Computed values

PBE0-D3(BJ)//ωB97X-D3(BJ) gives gas-phase negative ion formation via e⁻ + CF₃CH₂CF₃ → CF₃CH₂CF₂⁻ + F (parent molecule: 1,1,1,3,3,3-hexafluoropropane) (remark: not checked against measurements) a thermochemical threshold energy at 0 K of 4.09 eV.